Crystal; Symmetry; Case; Functional; Remark; Swap energy ΔE_swap for two nearby atoms [eV]
Ca8Al3; P-1, triclinic; pair of Al_Ca and Ca_Al antisite defects, charge: 0; DFT (r2SCAN); -; 1.50
zinc-blende cadmium(II) sulfide; -; pair of Cd_S and S_Cd antisite defects, charge: 0; DFT (r2SCAN); -; 6.15
Ba2Mo3As3; P-6m2, hexagonal; pair of As_Mo and Mo_As antisite defects, charge: 0; DFT (r2SCAN); -; 5.88
YbOs2Si2; I4/mmm, tetragonal; pair of Os_Si and Si_Os antisite defects, charge: 0; DFT (r2SCAN); -; 2.49
BaZnGe; P6_3/mmc, hexagonal; pair of Ge_Zn and Zn_Ge antisite defects, charge: 0; DFT (r2SCAN); -; 0.80
Ir3Sn7; Im-3m, cubic; pair of Ir_Sn and Sn_Ir antisite defects, charge: 0; DFT (r2SCAN); -; 3.64
rhombohedral KZn4P3; R-3m, No. 166; K–Zn antisite pair, charge: 0; DFT (r2SCAN); ends as another defect, in which an exchanged atom lies far from the site that it was given; 1.78
CaFe2O4-type BaGd2O4; -; pair of Ba_Gd and Gd_Ba antisite defects, charge: 0; DFT (r2SCAN); -; 2.04
K4PdP2S8; P-1; K and Pd on each other's sites, charge: 0; r2SCAN+rVV10; ends as another defect, in which an exchanged atom lies far from the site that it was given; 1.93
Mn3As; Cmcm, orthorhombic; pair of As_Mn and Mn_As antisite defects, charge: 0; DFT (r2SCAN); -; 2.47
antiperovskite Co3ZnC; -; pair of Co_Zn and Zn_Co antisite defects, charge: 0; DFT (r2SCAN); -; 1.56
ruthenium monoboride; P-6m2, hexagonal; pair of B_Ru and Ru_B antisite defects, charge: 0; DFT (r2SCAN); -; 10.39